Calculated properties

DFT (r2SCAN) predicts that Ca2Ir3Si5 (C2/c, No. 15) has a compression modulus of 153 GPa. DFT (r2SCAN) predicts that Ca2InRuO6 (P21/c, No. 14) has a compression modulus of 163 GPa.